Si–N bond-breaking reaction between HF and Si(OH)3-NHSiF3 (silicon nitride in the cluster approximation) under aqueous conditions, explicit solvation by 3 further H2O, 1 mol dm⁻³ etchant, by an associative mechanism by PBE0-D3(BJ)/SMD//B3LYP-D4 (remark: this method missed its lab check; the change with temperature is unreliable; ωB97M-V's Si-N barriers are far below those from measured etch rates) -> log10 of the pseudo-first-order Eyring rate constant per bond in s⁻¹ at 80 °C and 1 mol/L etchant 2.5
the aqueous cleavage of the Si-N bond of Si(NH2)3-NH2 (a cluster model of silicon nitride) by F⁻ with NH4⁺, 3 further explicit waters, etchant at 1 mol/L, its parts already together, associative path by ωB97M-V/C-PCM//B3LYP-D4 (remark: this method missed its lab check; the change with temperature is unreliable; ωB97M-V's Si-N barriers are far below those from measured etch rates) -> log10 of the Eyring rate constant per bond (s⁻¹) at 80 °C and 1 M preassociated etchant 4.6